First-principles data

Q: What does r²SCAN+rVV10 give for polar orthorhombic (Pca21) ZrO2 with Y on 6.25% of the cation sites and Ta on 6.25% of the cation sites ((001) epitaxial film, biaxial strain of 0%, alloy modelled by one Zr28Y2Ta2O64 SQS, spatially uniform switching where the spacer layers turn polar and the polar layers turn into spacers) (remark: this method missed its lab check; real films switch at far lower fields)?
A: The intrinsic coercive field from the path's steepest slope (forward) is 9.1 MV/cm and the intrinsic coercive field from the path's steepest slope (backward) is 9.6 MV/cm.